At the DFT-r2SCAN level, niobium in Fd-3m, No. 227 shows a single-crystal elastic constant C11 of 249 GPa, a single-crystal elastic constant C12 of 139 GPa and a single-crystal elastic constant C44 of 43.5 GPa.
At the DFT-r2SCAN level, the manganese aluminum silicide Mn2Al3Si2 in Cm, No. 8 shows a single-crystal elastic constant C46 of 6.5 GPa.
According to DFT-r2SCAN, HfRh5 intermetallic in Cmmm, No. 65 has a single-crystal elastic constant C11 of 369 GPa, a single-crystal elastic constant C12 of 192 GPa, a single-crystal elastic constant C13 of 192 GPa, a single-crystal elastic constant C22 of 365 GPa, a single-crystal elastic constant C23 of 182 GPa and a single-crystal elastic constant C33 of 370 GPa.
At the DFT-r2SCAN level, LaRuRh2Ga4 in R-3m shows a single-crystal elastic constant C11 of 240 GPa, a single-crystal elastic constant C12 of 104 GPa, a single-crystal elastic constant C13 of 78.5 GPa, a single-crystal elastic constant C33 of 160 GPa, a single-crystal elastic constant C44 of 68.0 GPa and a single-crystal elastic constant C14 of -27.4 GPa.